Calculated properties

Calculations on a lead substitutional on zinc (site 1 of 2) in 4H-zinc monosulfide (1/16 substitution) with r²SCAN+rVV10 yield a ΔE_sub of 2.3 eV.
With r²SCAN+D3(BJ)-ATM+SOC, we obtain for a vanadium substitutional on hafnium in Hf₄SiP (P4/mcc) (1/16 substitution) (remark: doubtful: it includes the strain energy of another functional's geometry) a ΔE_sub of 1.2 eV.
Calculations on a bismuth substitutional on tellurium (site 2 of 3) in Mg₂Cd₃Se₂Te₃ (Cm) (1/9 substitution) with WC (remark: doubtful: it includes the strain energy of another functional's geometry) yield a ΔE_sub of 2.0 eV.
Calculations on a palladium substitutional on copper in Rh₂PtCuAl₈ (C222) (1/4 substitution) with BEEF-vdW (remark: doubtful: it includes the strain energy of another functional's geometry) yield a ΔE_sub of -1.0 eV.